Within DFT (r2SCAN), a (11-20)-cut slab of ScInS2 (approximately 7 Å thick, indexed in the unit cell of the ordered structure) is found to have an electron affinity of 3.98 eV.
The point defect V_Co⁰ in Ta2CoAl3 [P6_3/mmc] (36-atom supercell) was studied in hybrid DFT (HSE06), where its density of states within about 0.4 eV of the Fermi level equals 0.510 states/eV per atom.
Within DFT-PBEsol, Ba substituting for La in La2Ir4Sn3Sb [C222] (1 in 6) is found to have a density of states within about 0.4 eV of the Fermi level of 0.514 states/eV per atom.
Within r2SCAN+SOC, a (110)-oriented AgAuSn surface [F-43m] (film 13.6 angstroms in thickness) is found to have a density of states within about 0.2 eV of the Fermi level of 0.430 states/eV per atom.
Within hybrid DFT (HSE06), a (110)-oriented KAgC2 surface [P4/mmm] (film 9.0 angstroms in thickness) is found to have an electron affinity of 2.32 eV.
a (11-20)-oriented Ru2Co3Ni surface [P3m1] (film 3.9 angstroms in thickness) was studied in DFT (r2SCAN) (remark: doubtful: it includes the strain energy of another functional's geometry), where its surface energy equals 2.67 J/m2.
Within DFT-PBEsol, TiAl3 [I4/mmm] is found to have a density of states within about 0.4 eV of the Fermi level of 0.382 states/eV per atom.
A two-dimensional structure of BiSb5Se6Te3 [Cm] (1L) was studied in HSE06+D3(BJ) (remark: doubtful: it includes the strain energy of another functional's geometry), where its formation energy equals -0.10 eV/atom.
Within DFT-PBEsol, Sc5SiS5 [C2/m] is found to have a density of states within about 0.4 eV of the Fermi level of 0.210 states/eV per atom, a shear modulus (Hill average) of 57.53 GPa, a Young's modulus (Hill average) of 140.6 GPa, a Poisson's ratio (Hill average) of 0.222, a longitudinal speed of sound in a polycrystal of 7.000 km/s and a transverse speed of sound in a polycrystal of 4.186 km/s.
Mg2Sc6N [Fm-3m] was studied in DFT (r2SCAN), where its density of states within about 0.2 eV of the Fermi level equals 0.802 states/eV per atom.
Within DFT (r2SCAN), a (100)-oriented LaAuAl surface [Imm2] (film 6.9 angstroms in thickness) is found to have a work function of 3.44 eV.
CaAu2In [P6_3/mmc] was studied in DFT-PBEsol, where its density of states within about 0.4 eV of the Fermi level equals 0.385 states/eV per atom.
Within DFT (r2SCAN), a (100)-oriented Bi2SSe2 surface [Pnma] (film 11.5 angstroms in thickness) is found to have an ionization energy of 5.60 eV.
A two-dimensional structure of Te2As2S [R-3m] (1L) was studied in PET-OMat-S+D3(BJ) (machine-learned potential), where its formation energy equals -0.02 eV/atom.
Within DFT (LDA), a (001)-oriented Al12Si surface [Im-3] (film 7.6 angstroms in thickness) (remark: doubtful) is found to have a density of states within about 0.2 eV of the Fermi level of 0.424 states/eV per atom.
Within MACE-MPA-0 (machine-learned potential), Cr substituting for W in WP2 [Cmc21] (1 in 12) is found to have a substitution energy of 0.42 eV.
Within DFT (r2SCAN), a (100)-oriented CaCuP2 surface [Cmcm] (film 10.2 angstroms in thickness) is found to have a mean distance to the nearest neighbour of 2.458 Å, a distance between the film's outermost nuclei of 8.342 Å and a shortest distance between two atoms of 2.265 Å.
Within hybrid DFT (HSE06), a two-dimensional structure of In2SiS3 [P-1] (1L) (remark: doubtful: it includes the strain energy of another functional's geometry) is found to have a formation energy of -0.52 eV/atom.
A neutral Bi vacancy in LaAuBi [P63/mmc] (36-atom cell) was studied in hybrid DFT (HSE06), where its theoretical gap between filled and empty levels equals 0.000 eV.
Within DFT (r2SCAN), the (100) surface of NpAu2Si2 [I4/mmm] (4.2 Å film) (remark: doubtful: it includes the strain energy of another functional's geometry) is found to have a surface energy of 1.13 J/m2.
Na2SnGeF4Br2 [Pm] was studied in DFT (r2SCAN), where its volume equals 19.9 Å³/atom.
Within WC, the point defect Li_i⁰ in SrHfO3 [R-3] (30-atom supercell) (remark: doubtful: the k-mesh, or the interpolation on it, may be too coarse) is found to have a net spin moment of the cell of 0.125 μB and a largest spin moment on one atom of 0.005 μB.
Within hybrid DFT (HSE06), a (100)-oriented EuPdGe3 surface [I4mm] (film 4.4 angstroms in thickness) is found to have a work function of 4.34 eV.
A neutral Ta-on-Ru antisite in Ta2RuFe3 [P63/mmc] (36-atom cell, from the pure elements) was studied in hybrid DFT (HSE06) (remark: doubtful: it includes the strain energy of another functional's geometry), where its formation energy equals 0.92 eV.